DFT results

[r2SCAN+U] mullite-type Bi2Fe4O9: specific heat capacity at constant volume c_V (T = 298 K) = 0.375 J g⁻¹ K⁻¹
[r2SCAN and r2SCAN+rVV10] monoclinic Ag2 S1 Te3 Y2 (No. 8) (remark: signs depend on the cell's orientation): 51 component of the linear electro-optic tensor r = -1.15 pm/V, 13 component of the linear electro-optic tensor r = -0.84 pm/V, 62 component of the linear electro-optic tensor r = 0.81 pm/V, 21 component of the linear electro-optic tensor r = 0.03 pm/V
[DFT-r2SCAN] monoclinic Cu1 P3 Si2 (No. 9): elastic stiffness C11 = 210 GPa, elastic stiffness C12 = 60.9 GPa, elastic stiffness C13 = 49.3 GPa, elastic stiffness C22 = 208 GPa, elastic stiffness C23 = 48.9 GPa, elastic stiffness C33 = 215 GPa
[DFT-HSE06] orthorhombic Al2 Ge1 O4 (No. 40): ε_∞ = 3.03, index of refraction = 1.74, optical anisotropy Δn = 0.108, reflectance R (hν < E_g) = 0.073, electronic polarizability volume = 9.28 Å³ per formula unit
[DFT-r2SCAN] orthorhombic Ba1 Mo2 O11 Se2 (No. 36): frequency of the highest polar LO mode = 986 1/cm
[DFT-r2SCAN] CaTa4O8 (Cm): DOS at E_F with SOC = 0.12 per eV per atom, cohesive energy per atom with spin-orbit coupling (SOC) = 7.18 eV/atom
[r2SCAN+rVV10 and r2SCAN] tetragonal Ba2 F2 Te2 Zn1 (No. 115): square of the largest thickness-shear coupling factor k = 0.1 %, largest thin-film piezoelectric coefficient e_31,f = 0.07 C/m², max. energy harvesting FoM = 0.05 GPa
[DFT-r2SCAN] rhombohedral Na1 S2 Y1 (No. 166), at T = 600 K: frequency at 50% cumulative lattice thermal conductivity for 100 nm grains = 89 1/cm, frequency at 90% cumulative lattice thermal conductivity for 100 nm grains = 178 1/cm
[DFT-r2SCAN] monoclinic Ba2 Ca1 Cu3 F14 (No. 15): u_rms(Ba) along a at 298 K = 0.097 Å, RMS atomic displacement (Ba, b axis, 298 K) = 0.102 Å, √⟨u_c²⟩ of Ba at 298 K = 0.105 Å, u_rms(Ca) along a at 298 K = 0.101 Å, RMS atomic displacement (Ca, b axis, 298 K) = 0.092 Å, √⟨u_c²⟩ of Ca at 298 K = 0.084 Å
[DFT-r2SCAN] orthorhombic Ca1 O3 Ru1 (No. 62): α_a (300 K) = 0.3 ppm/K, linear thermal expansion coefficient α_b at room temperature = 10.0 ppm/K, c-axis CTE at room temperature = 15.6 ppm/K
[DFT-r2SCAN] trigonal N2 Sr1 Zn2 (No. 164), at T = 300 K: lattice thermal conductivity along the a axis = 8.4 W m-1 K-1, lattice thermal conductivity along the b axis = 8.4 W m-1 K-1, c-axis lattice thermal conductivity = 8.9 W m-1 K-1
[HSE06+SOC] orthorhombic ZnGeN2 (Pna21), electrons: thermoelectric power at room temperature and a carrier density of 1e+18 cm⁻³ = -300 μV/K, thermoelectric power at room temperature and a carrier density of 1e+19 cm⁻³ = -126 μV/K, thermoelectric power at room temperature and a carrier density of 1e+20 cm⁻³ = -33 μV/K
[r2SCAN+U] rhombohedral Ni1 O6 Pb1 Sr3 (No. 167), at T = 300 K: median mean free path Λ of thermal energy carriers = 35 nm, median group velocity of heat-carrying phonons = 2.8 km s⁻¹, median phonon scattering time for heat-carrying modes = 10 ps
[DFT-r2SCAN] orthorhombic Ho1 S3 Sc1 (No. 62): one-dimensional r.m.s. amplitude of vibration of holmium atoms at 0 K = 0.038 Å, one-dimensional r.m.s. amplitude of vibration of scandium atoms at 0 K = 0.046 Å, one-dimensional r.m.s. amplitude of vibration of sulfur atoms at 0 K = 0.052 Å
[DFT-r2SCAN] trigonal Cd1 Mg4 Se5 (No. 156) (remark: signs depend on the cell's orientation): second-order non-linear optical coefficient d33 = -3.92 pm/V, second-order non-linear optical coefficient d22 = -2.75 pm/V, second-order non-linear optical coefficient d31 = 2.72 pm/V
[DFT-r2SCAN] trigonal Li2 P2 Th1 (No. 164), at T = 300 K: lattice thermal conductivity along the a axis = 8.6 W m-1 K-1, lattice thermal conductivity along the b axis = 8.6 W m-1 K-1, c-axis lattice thermal conductivity = 5.3 W m-1 K-1